Calculated properties

Cs2BaCd2Te4 in C2/m by SCAN+rVV10 (remark: doubtful) => m$_{h}$* (harmonic average over directions) 0.776 mₑ